{"formula": "bare Mo(110) slab", "case": "reaction [C2H5O]* + MoO2Cl2 → Cl* + [C2H5O]MoO2Cl* at a full inhibitor layer of ethanol (bound by EtOH → C2H5O* + ½ H2; 5.9 per nm²), 10 Pa gas pressure, 1.54 nm² cell", "xc": "transition-state theory on r2SCAN+rVV10", "remark": "not checked against measurements; from a constrained structure, not a true saddle; other bonds change too; the adsorbed precursor is ionized, so this holds only at about one per cell; the separated products may be too high; the top may be a constrained point on the way into the layer; with estimated vibrations", "lg(r_net / s⁻¹) per site, competing pathways excluded, T = 250 °C": 4.2, "lg(r_net / s⁻¹) per site, competing pathways excluded, T = 400 °C": 3.7, "lg(r_net / s⁻¹) per site, competing pathways excluded, T = 550 °C": 3.1}
{"formula": "bare Cu(111) slab", "case": "reaction Hf(NMe2)4 → C8H23HfN4* + H* (by C-H scission; Hf(NMe2)4 = tetrakis(dimethylamido)hafnium) at a full inhibitor layer of butanethiol (bound by BuSH → C4H9S* + ½ H2; 6.1 per nm²), less one molecule per cell,, 10 Pa gas pressure, 1.48 nm² cell", "xc": "transition-state theory on r2SCAN+rVV10", "remark": "not checked against measurements; a higher saddle may lie on the way; a product has no bond to the surface, and might desorb; with estimated vibrations", "lg(r_net / s⁻¹) per site, competing pathways excluded, T = 150 °C": -34.9, "lg(r_net / s⁻¹) per site, competing pathways excluded, T = 250 °C": -29.2, "lg(r_net / s⁻¹) per site, competing pathways excluded, T = 350 °C": -25.4}